| Formula | System | Method | Remark | Result |
|---|---|---|---|---|
| gas-phase reaction InH2(hmds) → InH2 + hmds | hmds: bis(trimethylsilyl)amido | PBE0-D3(BJ) | not checked against measurements | BDE at 298 K 329.8 kJ mol⁻¹; ΔrS(298 K, 1 bar) 185 J/(mol K) |
| gas-phase reaction Si(OMe)3(OSiH3) → Si(OMe)3 + OSiH3 | - | PBE0-D3(BJ) | not checked against measurements | BDE at 298 K 567.2 kJ mol⁻¹; ΔrS(298 K, 1 bar) 175 J/(mol K) |
| gas-phase reaction MgCl(NEtMe) → MgCl + NEtMe | - | r2SCAN-D4//PBE0-D3(BJ) | not checked against measurements | BDE at 298 K 261.6 kJ mol⁻¹ |
| gas-phase reaction WF4Cl2 → WF3Cl2 + F | - | PBE0-D3(BJ) | - | BDE at 298 K 416.5 kJ mol⁻¹; ΔrS(298 K, 1 bar) 166 J/(mol K) |
| gas-phase reaction TaF4I → TaF4 + I | - | PBE0-D3(BJ) | - | BDE at 298 K 260.5 kJ mol⁻¹; ΔrS(298 K, 1 bar) 132 J/(mol K) |
| gas-phase reaction BH2Me → BHMe + H | - | ωB97M(2)//PBE0-D3(BJ) | not checked against measurements | BDE at 298 K 437.0 kJ mol⁻¹ |
| gas-phase reaction Zn(SiMe3)Cl → ZnCl + SiMe3 | - | ωB97M(2)//PBE0-D3(BJ) | - | BDE at 298 K 306.6 kJ mol⁻¹ |
| gas-phase reaction ZnCpMe → ZnCp + Me | - | CCSD(T)//PBE0-D3(BJ) | the same calculation in ωB97M-V missed its lab check | BDE at 298 K 309.4 kJ mol⁻¹ |
| the gas-phase reaction Ru(allyl)2(CO)2 → Ru(allyl)2(CO) + CO | - | ωB97M(2)//PBE0-D3(BJ) | this method missed its lab check | BDE at 298 K 165.4 kJ mol⁻¹ |
| gas-phase reaction Rh(allyl)3 → Rh(allyl)2 + allyl | - | PBE0-D3(BJ) | not checked against measurements | BDE at 298 K 195.9 kJ mol⁻¹; ΔrS(298 K, 1 bar) 192 J/(mol K) |
| gas-phase reaction Si(nPr)4 → Si(nPr)3 + nPr | - | CCSD(T)//PBE0-D3(BJ) | - | BDE at 298 K 370.6 kJ mol⁻¹ |
| gas-phase reaction Sr(hfac)2 → Sr(hfac) + hfac | hfac: hexafluoroacetylacetonato | r2SCAN-D4//PBE0-D3(BJ) | not checked against measurements | BDE at 298 K 499.6 kJ mol⁻¹ |
| gas-phase reaction Si(NH2)(OMe)3 → Si(OMe)3 + NH2 | - | CCSD(T)//PBE0-D3(BJ) | not checked against measurements | BDE at 298 K 482.2 kJ mol⁻¹ |
| gas-phase reaction B(NEt2)3 → B(NEt2)2 + NEt2 | - | ωB97M-V//PBE0-D3(BJ) | not checked against measurements | BDE at 298 K 459.0 kJ mol⁻¹; ΔG_rxn at 298 K and 1 bar 390 kJ mol⁻¹; ΔG_rxn at 500 K and 1 bar 341 kJ mol⁻¹; ΔG_rxn at 700 K and 1 bar 292 kJ mol⁻¹ |
| gas-phase reaction SbCl3(NMe3) → SbCl3 + NMe3 | - | CCSD(T)//PBE0-D3(BJ) | not checked against measurements | BDE at 298 K 61.8 kJ mol⁻¹ |
| gas-phase reaction Ta(NEt)(NH2)3 → Ta(NEt)(NH2)2 + NH2 | - | ωB97M(2)//PBE0-D3(BJ) | not checked against measurements | BDE at 298 K 430.0 kJ mol⁻¹ |
| the gas-phase reaction ZrCpH3 → ZrCpH2 + H | - | r2SCAN-D4//PBE0-D3(BJ) | not checked against measurements | BDE at 298 K 298.0 kJ mol⁻¹ |
| gas-phase reaction AlMe2(hfac) → AlMe2 + hfac | hfac: hexafluoroacetylacetonato | ωB97M-V//PBE0-D3(BJ) | not checked against measurements | BDE at 298 K 589.5 kJ mol⁻¹; ΔG_rxn at 298 K and 1 bar 525 kJ mol⁻¹; ΔG_rxn at 500 K and 1 bar 480 kJ mol⁻¹; ΔG_rxn at 700 K and 1 bar 436 kJ mol⁻¹ |
| gas-phase reaction Cu(iPrCp)2 → Cu(iPrCp) + iPrCp | - | ωB97M(2)//PBE0-D3(BJ) | not checked against measurements; the functionals disagree widely | BDE at 298 K 224.2 kJ mol⁻¹ |
| gas-phase reaction VOI3 → VOI2 + I | - | PBE0-D3(BJ) | - | BDE at 298 K 183.7 kJ mol⁻¹; ΔrS(298 K, 1 bar) 150 J/(mol K) |
| gas-phase reaction Si(iBu)Cl3 → SiCl3 + iBu | - | r2SCAN-D4//PBE0-D3(BJ) | - | BDE at 298 K 344.6 kJ mol⁻¹ |
| gas-phase reaction InMe2(OAc) → InMe2 + OAc | - | ωB97M-V//PBE0-D3(BJ) | not checked against measurements | BDE at 298 K 454.3 kJ mol⁻¹; ΔG_rxn at 298 K and 1 bar 401 kJ mol⁻¹; ΔG_rxn at 500 K and 1 bar 364 kJ mol⁻¹; ΔG_rxn at 700 K and 1 bar 326 kJ mol⁻¹ |
| gas-phase reaction SiMe3Et → SiMe3 + Et | - | r2SCAN-D4//PBE0-D3(BJ) | - | BDE at 298 K 334.2 kJ mol⁻¹ |
| gas-phase reaction Al(OtBu)3 → Al(OtBu)2 + OtBu | - | r2SCAN-D4//PBE0-D3(BJ) | not checked against measurements | BDE at 298 K 462.5 kJ mol⁻¹ |
| gas-phase reaction CoCl2(SMe2) → CoCl2 + Me2S | - | PBE0-D3(BJ) | this method missed its lab check | BDE at 298 K 96.1 kJ mol⁻¹; ΔrS(298 K, 1 bar) 125 J/(mol K) |
| the gas-phase reaction MoF6 → MoF5 + F | - | ωB97M(2)//PBE0-D3(BJ) | - | BDE at 298 K 365.6 kJ mol⁻¹ |
| gas-phase reaction Sn(NMe2)(OiPr)3 → Sn(OiPr)3 + NMe2 | - | r2SCAN-D4//PBE0-D3(BJ) | not checked against measurements | BDE at 298 K 209.0 kJ mol⁻¹ |
| the gas-phase reaction NiCl2(CO) → NiCl2 + CO | - | r2SCAN-D4//PBE0-D3(BJ) | this method missed its lab check; a ground state's spin is unsure | BDE at 298 K 74.9 kJ mol⁻¹ |
| gas-phase reaction AlCl → Al + Cl | - | ωB97M(2)//PBE0-D3(BJ) | not checked against measurements | BDE at 298 K 508.2 kJ mol⁻¹ |
| gas-phase reaction CaEt2 → CaEt + Et | - | CCSD(T)//PBE0-D3(BJ) | not checked against measurements | BDE at 298 K 183.7 kJ mol⁻¹ |
| gas-phase reaction Hf(NEtMe)(OMe)3 → Hf(NEtMe)(OMe)2 + OMe | - | PBE0-D3(BJ) | not checked against measurements | BDE at 298 K 463.1 kJ mol⁻¹; ΔrS(298 K, 1 bar) 164 J/(mol K) |
| gas-phase reaction Hf(OSiMe3)4 → Hf(OSiMe3)3 + OSiMe3 | - | r2SCAN-D4//PBE0-D3(BJ) | not checked against measurements | BDE at 298 K 558.8 kJ mol⁻¹ |